Simulation summary

We ran MACE-MPA-0 (machine-learned potential) on CrNb3Hf2N6 (P3m1, #156) and found that its elastic stiffness c44 is 152.4 GPa, its ν_H is 0.332, its polycrystalline longitudinal elastic wave velocity v_l is 6.548 km s⁻¹, its transverse sound velocity v_t of the polycrystalline aggregate is 3.282 km s⁻¹ and its Debye temperature from elastic constants is 495.7 K.
When TaHfW2 (Fm-3m) is calculated with r2SCAN, the elastic stiffness c44 is 72.24 GPa, the ν_H is 0.356, the polycrystalline longitudinal elastic wave velocity v_l is 4.263 km s⁻¹, the transverse sound velocity v_t of the polycrystalline aggregate is 2.014 km s⁻¹ and the Debye temperature from elastic constants is 260.0 K.
When Al6As5Sb (P3m1, #156) is calculated with MACE-MPA-0+D3(BJ) (machine-learned potential), the elastic stiffness c44 is 29.15 GPa, the ν_H is 0.327, the calculated Vickers hardness (empirical relation) is 4.977 GPa, the polycrystalline longitudinal elastic wave velocity v_l is 5.759 km s⁻¹, the transverse sound velocity v_t of the polycrystalline aggregate is 2.921 km s⁻¹ and the Debye temperature from elastic constants is 339.9 K.
When NiCo2Fe3 (P-3m1, #164) is calculated with EAM (force field), the elastic stiffness c44 is 52.89 GPa, the ν_H is 0.342, the polycrystalline longitudinal elastic wave velocity v_l is 5.437 km s⁻¹, the transverse sound velocity v_t of the polycrystalline aggregate is 2.665 km s⁻¹ and the Debye temperature from elastic constants is 395.7 K.
We ran PET-OMat-S (machine-learned potential) on FeCo4Ni (P6/mmm) and found that its elastic stiffness c44 is 31.13 GPa, its ν_H is 0.347, its polycrystalline longitudinal elastic wave velocity v_l is 5.535 km s⁻¹, its transverse sound velocity v_t of the polycrystalline aggregate is 2.682 km s⁻¹ and its Debye temperature from elastic constants is 401.7 K.
When CClSb (I4mm, #107) (pressure: 1.5 GPa) is calculated with rVV10, the elastic stiffness c44 is -4.75 GPa.
When Ti3MoAl2 (P4/mmm) is calculated with PET-OMat-S (machine-learned potential), the elastic stiffness c44 is 71.79 GPa, the ν_H is 0.310, the polycrystalline longitudinal elastic wave velocity v_l is 6.214 km s⁻¹, the transverse sound velocity v_t of the polycrystalline aggregate is 3.262 km s⁻¹ and the Debye temperature from elastic constants is 429.1 K.
We ran SevenNet-0 (machine-learned potential) on CuRu2Co (P4/mmm, #123) and found that its elastic stiffness c44 is 27.79 GPa, its ν_H is 0.461, its polycrystalline longitudinal elastic wave velocity v_l is 4.463 km s⁻¹, its transverse sound velocity v_t of the polycrystalline aggregate is 1.197 km s⁻¹ and its Debye temperature from elastic constants is 173.8 K.
We ran PET-OMat-S (machine-learned potential) on Sn4Cu2Ag (R-3m, #166) and found that its elastic stiffness c44 is 22.71 GPa, its ν_H is 0.365, its polycrystalline longitudinal elastic wave velocity v_l is 3.312 km s⁻¹, its transverse sound velocity v_t of the polycrystalline aggregate is 1.528 km s⁻¹ and its Debye temperature from elastic constants is 182.7 K.
When WMnFeAl (F-43m) is calculated with PBEsol, the elastic stiffness c44 is 152.5 GPa, the ν_H is 0.262, the polycrystalline longitudinal elastic wave velocity v_l is 6.529 km s⁻¹, the transverse sound velocity v_t of the polycrystalline aggregate is 3.710 km s⁻¹ and the Debye temperature from elastic constants is 533.5 K.
We ran r2SCAN on rhombohedral AlBiO3 (R3c, #161) and found that its elastic stiffness c44 is 61.81 GPa, its ν_H is 0.266, its polycrystalline longitudinal elastic wave velocity v_l is 5.346 km s⁻¹, its transverse sound velocity v_t of the polycrystalline aggregate is 3.021 km s⁻¹ and its Debye temperature from elastic constants is 448.6 K.
We ran SOGGA11 on Cu2Al (I4/mmm) (on the lattice of Ni2Al) and found that its elastic stiffness c44 is 124.5 GPa.
When VHfRu2N4 (R3m, #160) is calculated with PET-OMat-S (machine-learned potential), the elastic stiffness c44 is 27.27 GPa, the ν_H is 0.378, the polycrystalline longitudinal elastic wave velocity v_l is 5.627 km s⁻¹, the transverse sound velocity v_t of the polycrystalline aggregate is 2.496 km s⁻¹ and the Debye temperature from elastic constants is 386.9 K.
When Au4Sc3 (I4/mmm, #139) is calculated with MACE-MPA-0 (machine-learned potential), the elastic stiffness c44 is 43.11 GPa, the ν_H is 0.306, the polycrystalline longitudinal elastic wave velocity v_l is 3.668 km s⁻¹, the transverse sound velocity v_t of the polycrystalline aggregate is 1.939 km s⁻¹ and the Debye temperature from elastic constants is 238.8 K.
When NiCo2Fe5 (I4/mmm, #139) is calculated with EAM (force field), the elastic stiffness c44 is 119.8 GPa, the ν_H is 0.330, the polycrystalline longitudinal elastic wave velocity v_l is 5.592 km s⁻¹, the transverse sound velocity v_t of the polycrystalline aggregate is 2.817 km s⁻¹ and the Debye temperature from elastic constants is 416.7 K.
We ran PET-OMAD-S (machine-learned potential) on In3Al3As2Sb4 (P3m1) and found that its elastic stiffness c44 is 21.03 GPa, its ν_H is 0.290, its calculated Vickers hardness (empirical relation) is 3.647 GPa, its polycrystalline longitudinal elastic wave velocity v_l is 4.056 km s⁻¹, its transverse sound velocity v_t of the polycrystalline aggregate is 2.207 km s⁻¹ and its Debye temperature from elastic constants is 236.8 K.
We ran PET-OMat-S (machine-learned potential) on Ga5Cu3Ru (I-4m2, #119) and found that its elastic stiffness c44 is 35.60 GPa, its ν_H is 0.393, its polycrystalline longitudinal elastic wave velocity v_l is 4.071 km s⁻¹, its transverse sound velocity v_t of the polycrystalline aggregate is 1.711 km s⁻¹ and its Debye temperature from elastic constants is 228.2 K.
We ran PET-OMat-S (machine-learned potential) on Sn4Ir5Hf (P4/mmm, #123) and found that its elastic stiffness c44 is 11.17 GPa, its ν_H is 0.432, its polycrystalline longitudinal elastic wave velocity v_l is 3.615 km s⁻¹, its transverse sound velocity v_t of the polycrystalline aggregate is 1.247 km s⁻¹ and its Debye temperature from elastic constants is 162.1 K.
When Zn7Se5Te2 (R3m, #160) is calculated with Stillinger-Weber (force field), the elastic stiffness c44 is 25.06 GPa, the ν_H is 0.316, the polycrystalline longitudinal elastic wave velocity v_l is 4.718 km s⁻¹, the transverse sound velocity v_t of the polycrystalline aggregate is 2.448 km s⁻¹ and the Debye temperature from elastic constants is 280.9 K.
We ran GFN1-xTB (tight binding) on CdPb4Se5 (I4/mmm, #139) and found that its elastic stiffness c44 is 11.70 GPa, its ν_H is 0.325, its polycrystalline longitudinal elastic wave velocity v_l is 3.581 km s⁻¹, its transverse sound velocity v_t of the polycrystalline aggregate is 1.823 km s⁻¹ and its Debye temperature from elastic constants is 205.4 K.
When Ni2Co2RuSi10 (R3m, #160) is calculated with SevenNet-l3i5 (machine-learned potential), the elastic stiffness c44 is 34.83 GPa, the ν_H is 0.422, the polycrystalline longitudinal elastic wave velocity v_l is 6.402 km s⁻¹, the transverse sound velocity v_t of the polycrystalline aggregate is 2.345 km s⁻¹ and the Debye temperature from elastic constants is 333.9 K.
We ran vdW-DF-cx on LiAg3 (Pm-3m) (on the lattice of PtAg3) and found that its elastic stiffness c44 is 49.45 GPa, its ν_H is 0.339, its polycrystalline longitudinal elastic wave velocity v_l is 3.792 km s⁻¹, its transverse sound velocity v_t of the polycrystalline aggregate is 1.871 km s⁻¹ and its Debye temperature from elastic constants is 245.9 K.
When GaTa2Ge (P63/mmc, #194) is calculated with PET-OMat-S (machine-learned potential), the elastic stiffness c44 is 141.4 GPa, the ν_H is 0.264, the polycrystalline longitudinal elastic wave velocity v_l is 4.641 km s⁻¹, the transverse sound velocity v_t of the polycrystalline aggregate is 2.628 km s⁻¹ and the Debye temperature from elastic constants is 330.0 K.
We ran MACE-MPA-0 (machine-learned potential) on Ag2Co4NbTi (P-4m2, #115) and found that its elastic stiffness c44 is 71.08 GPa and its ν_H is 0.370.
When ordered Hg0.4Zn0.6S0.2Te0.8 (R3m, #160) is calculated with PET-MAD-S 1.6 (machine-learned potential), the elastic stiffness c44 is 17.46 GPa, the ν_H is 0.325, the polycrystalline longitudinal elastic wave velocity v_l is 3.298 km s⁻¹, the transverse sound velocity v_t of the polycrystalline aggregate is 1.681 km s⁻¹ and the Debye temperature from elastic constants is 181.9 K.
When Sc4LiZnGa2 (P4/mmm) is calculated with SevenNet-0 (machine-learned potential), the elastic stiffness c44 is 25.37 GPa, the ν_H is 0.411, the polycrystalline longitudinal elastic wave velocity v_l is 4.560 km s⁻¹, the transverse sound velocity v_t of the polycrystalline aggregate is 1.772 km s⁻¹ and the Debye temperature from elastic constants is 223.9 K.
We ran MACE-MPA-0 (machine-learned potential) on MoCo5Si4 (P4/mmm) and found that its elastic stiffness c44 is 131.4 GPa, its ν_H is 0.328, its polycrystalline longitudinal elastic wave velocity v_l is 7.065 km s⁻¹, its transverse sound velocity v_t of the polycrystalline aggregate is 3.572 km s⁻¹ and its Debye temperature from elastic constants is 537.4 K.
When ordered Hg0.75Zn0.25S0.5Te0.5 (P3m1, #156) (with the lattice vectors of Cd3ZnS2Te2) is calculated with PBEsol, the elastic stiffness c44 is 9.79 GPa, the ν_H is 0.392, the polycrystalline longitudinal elastic wave velocity v_l is 3.182 km s⁻¹, the transverse sound velocity v_t of the polycrystalline aggregate is 1.343 km s⁻¹ and the Debye temperature from elastic constants is 149.6 K.
We ran N12 on AlIrTiBe (F-43m, #216) and found that its elastic stiffness c44 is 162.0 GPa, its ν_H is 0.271, its polycrystalline longitudinal elastic wave velocity v_l is 6.053 km s⁻¹, its transverse sound velocity v_t of the polycrystalline aggregate is 3.392 km s⁻¹ and its Debye temperature from elastic constants is 477.0 K.
When MnIrFe4Si2 (P-4m2, #115) is calculated with PET-OMat-S (machine-learned potential), the elastic stiffness c44 is 116.7 GPa, the ν_H is 0.322, the polycrystalline longitudinal elastic wave velocity v_l is 5.650 km s⁻¹, the transverse sound velocity v_t of the polycrystalline aggregate is 2.894 km s⁻¹ and the Debye temperature from elastic constants is 425.8 K.
When GaIn2Mg3Sr3 (P-62m, #189) is calculated with HSE06, the elastic stiffness c44 is 35.70 GPa, the ν_H is 0.266, the polycrystalline longitudinal elastic wave velocity v_l is 3.789 km s⁻¹, the transverse sound velocity v_t of the polycrystalline aggregate is 2.140 km s⁻¹ and the Debye temperature from elastic constants is 228.2 K.
When AuRbC2 (P4/mmm, #123) is calculated with PET-MAD-S 1.6+D3(BJ) (machine-learned potential), the elastic stiffness c44 is 0.36 GPa and the ν_H is 0.307.